Simulation summary

| Compound | Symmetry | Case | Theory | Remark | Result |
|---|---|---|---|---|---|
| monoclinic HfO2 | P21/c | Nb on Hf's site next to interstitial H, charge +1, spin 1/2, about C1 symmetry, nucleus: O with 1 H at 1.91 Å, 1 Nb at 2.05 Å and 2 Hf at 2.08 to 2.14 Å, 2.05 Å from the atom with the most spin | DD-PBE0 on HSE06 geometries | - | Fermi contact hyperfine coupling a_iso of ¹⁷O 2.06 MHz; ¹⁷O anisotropic hfi parameter (A∥ − a)/2 -4.30 MHz; e²qQ/h for ¹⁷O -1.64 MHz; spin-up minus spin-down electron count in the atom's Voronoi cell 0.035 electrons |
| hafnium zirconate | Pc, #7 | H_i–Y_Hf complex, polar orthorhombic phase, Hf and Zr in alternate (001) planes, charge +1, spin 1/2, about C1 symmetry, nucleus: O with 2 Zr at 2.06 to 2.36 Å, 1 Hf at 2.16 Å and 1 O at 2.34 Å, 2.34 Å from the atom with the most spin | r²SCAN on HSE06 geometries | in a test radical the isotropic part was over 25% off the all-electron value | Fermi contact hyperfine coupling a_iso of ¹⁷O -56.6 MHz; ¹⁷O anisotropic hfi parameter (A∥ − a)/2 -54.7 MHz |
| monoclinic ZrO2 | P21/c | Nb on Zr's site next to Si on Zr's site, charge -1, spin 1, about C1 symmetry, nucleus: O with 2 Zr at 2.04 to 2.12 Å and 1 Nb at 2.18 Å, 2.18 Å from the atom with the most spin | PBEsol on HSE06 geometries | - | Fermi contact hyperfine coupling a_iso of ¹⁷O 1.42 MHz; ¹⁷O anisotropic hfi parameter (A∥ − a)/2 1.74 MHz; e²qQ/h for ¹⁷O 1.13 MHz; spin-up minus spin-down electron count in the atom's Voronoi cell 0.054 electrons |
| α-Al2O3 | R-3c | C on Al's site next to Mg on Al's site, charge -1, spin 1/2, about C1 symmetry, nucleus: O with 1 C at 1.37 Å, 1 Mg at 2.01 Å and 2 Al at 2.08 to 2.12 Å, 1.37 Å from the atom with the most spin | HSE06 | - | Fermi contact hyperfine coupling a_iso of ¹⁷O -25.3 MHz; ¹⁷O anisotropic hfi parameter (A∥ − a)/2 -12.4 MHz; e²qQ/h for ¹⁷O -9.48 MHz; asymmetry parameter η 0.21; spin-up minus spin-down electron count in the atom's Voronoi cell 0.063 electrons; s contribution to the site's PAW-sphere spin magnetisation 0.003 electrons |
| periclase (magnesium monoxide) | - | Li_Mg defect, charge +1, spin 1, about Cs symmetry, nucleus: O with 5 Mg at 2.07 to 2.11 Å and 1 Li at 2.09 Å, 2.97 Å from the atom with the most spin | PBEsol on HSE06 geometries | HSE06, which gave the structure, may spread the hole too far | Fermi contact hyperfine coupling a_iso of ¹⁷O -1.06 MHz; ¹⁷O anisotropic hfi parameter (A∥ − a)/2 -2.84 MHz; e²qQ/h for ¹⁷O -0.67 MHz; spin-up minus spin-down electron count in the atom's Voronoi cell 0.082 electrons |
| α-quartz SiO2 | P3221 | S on O's site next to interstitial F, charge 0, spin 1/2, about C1 symmetry, nucleus: O with 2 Si at 1.61 to 1.62 Å, 2.89 Å from the atom with the most spin | DD-PBE0 on HSE06 geometries | - | Fermi contact hyperfine coupling a_iso of ¹⁷O -10.6 MHz; ¹⁷O anisotropic hfi parameter (A∥ − a)/2 -4.73 MHz; e²qQ/h for ¹⁷O -5.12 MHz; spin-up minus spin-down electron count in the atom's Voronoi cell 0.029 electrons |
| hexagonal lanthanum sesquioxide | P-3m1, #164 | Sr_La–F_O complex, charge +1, spin 1/2, on the O site with 6 La at a mean 2.73 Å, about C1 symmetry, nucleus: O with 4 La at 2.36 to 2.52 Å, 2.98 Å from the atom with the most spin | r²SCAN on HSE06 geometries | a lower, rearranged state exists; in a test radical the isotropic part was over 25% off the all-electron value | Fermi contact hyperfine coupling a_iso of ¹⁷O -11.1 MHz; ¹⁷O anisotropic hfi parameter (A∥ − a)/2 -13.1 MHz |
| indium gallium zinc oxide | P2/m, #10 | Re_Ga defect, Ga and Zn ordered in rows, charge +1, spin 3/2, about C1 symmetry, nucleus: O with 1 Ga at 1.87 Å, 1 Re at 1.99 Å and 1 Zn at 2.08 Å, 1.99 Å from the atom with the most spin | DD-PBE0 on HSE06 geometries | - | Fermi contact hyperfine coupling a_iso of ¹⁷O -22.2 MHz; ¹⁷O anisotropic hfi parameter (A∥ − a)/2 4.08 MHz; e²qQ/h for ¹⁷O 5.19 MHz; spin-up minus spin-down electron count in the atom's Voronoi cell 0.146 electrons |
| anatase titanium(IV) oxide | - | Ni_Ti defect, charge -1, spin 1/2, about D2d symmetry, nucleus: O with 2 Ti at 1.86 to 1.93 Å and 1 Ni at 1.98 Å, 1.98 Å from the atom with the most spin, mean of 4 alike | HSE06 | - | Fermi contact hyperfine coupling a_iso of ¹⁷O -42.3 MHz; ¹⁷O anisotropic hfi parameter (A∥ − a)/2 -5.36 MHz; e²qQ/h for ¹⁷O -2.66 MHz; asymmetry parameter η 0.20; spin-up minus spin-down electron count in the atom's Voronoi cell 0.028 electrons; s contribution to the site's PAW-sphere spin magnetisation 0.005 electrons |
| bixbyite yttrium sesquioxide | - | Al_Y defect, charge +1, spin 1/2, on the Y site with 6 O at a mean 2.28 Å, about C1 symmetry, nucleus: O with 3 Y at 2.23 to 2.34 Å, with the most spin | HSE06 | - | Fermi contact hyperfine coupling a_iso of ¹⁷O -42.1 MHz; ¹⁷O anisotropic hfi parameter (A∥ − a)/2 -120 MHz; e²qQ/h for ¹⁷O -14.4 MHz; asymmetry parameter η 0.07; spin-up minus spin-down electron count in the atom's Voronoi cell 0.810 electrons; s contribution to the site's PAW-sphere spin magnetisation 0.011 electrons |
| rutile germanium(IV) oxide | - | Zn_Ge defect, charge +1, spin 3/2, about C2h symmetry, nucleus: O with 3 Ge at 1.88 to 1.90 Å, 4.8 Å from the atom with the most spin, mean of 2 alike | r²SCAN on HSE06 geometries | in a test radical the isotropic part was over 25% off the all-electron value | Fermi contact hyperfine coupling a_iso of ¹⁷O -1.07 MHz; ¹⁷O anisotropic hfi parameter (A∥ − a)/2 -0.95 MHz |
| monoclinic gallium sesquioxide | - | Zr_Ga–Ca_Ga complex, charge +1, spin 1/2, on the Ga site with 6 O at a mean 2.00 Å and the Ga site with 6 O at a mean 2.00 Å, about C1 symmetry, nucleus: O with 3 Ga at 1.84 to 1.97 Å, 2.77 Å from the atom with the most spin | PBEsol on HSE06 geometries | - | Fermi contact hyperfine coupling a_iso of ¹⁷O -11.8 MHz; ¹⁷O anisotropic hfi parameter (A∥ − a)/2 -18.7 MHz; e²qQ/h for ¹⁷O 3.14 MHz; spin-up minus spin-down electron count in the atom's Voronoi cell 0.120 electrons |
| zircon (ZrSiO4) | - | La_Zr–F_O complex, charge +1, spin 1/2, about C1 symmetry, nucleus: O with 1 Si at 1.66 Å and 2 Zr at 2.21 to 2.30 Å, 2.26 Å from the atom with the most spin | PBEsol on HSE06 geometries | the defect's images may have set the spin's place | Fermi contact hyperfine coupling a_iso of ¹⁷O -33.6 MHz; ¹⁷O anisotropic hfi parameter (A∥ − a)/2 -49.4 MHz; spin-up minus spin-down electron count in the atom's Voronoi cell 0.311 electrons |
| HfSiO4 | I41/amd | La on Hf's site next to interstitial H, charge -1, spin 1/2, about C1 symmetry, nucleus: O with 1 Si at 1.63 Å, 1 Hf at 2.11 Å and 1 La at 2.50 Å, 1.91 Å from the atom with the most spin | PBEsol on HSE06 geometries | this charge is never the stable one | Fermi contact hyperfine coupling a_iso of ¹⁷O -49.1 MHz; ¹⁷O anisotropic hfi parameter (A∥ − a)/2 -26.1 MHz; e²qQ/h for ¹⁷O -3.13 MHz; spin-up minus spin-down electron count in the atom's Voronoi cell 0.155 electrons |